Computed values

When the reaction Ru(PhEt)(chd)* → Ru(cyclo[C(CHCH3)CHCHCHCHCH])(chd)* + H* on Ru(0001) precovered with 0.6 PhEt per nm² (1.59 nm² cell, PhEt: ethylbenzene, chd: 1,3-cyclohexadiene) is calculated with optB88-vdW//rev-vdW-DF2 (remark: the same calculation in rev-vdW-DF2 missed its lab check on clean surfaces' barriers), the E_a from the adsorbed reactant is 0.39 eV and the TS energy shift, covered minus clean surface, gas-referenced is 0.25 eV.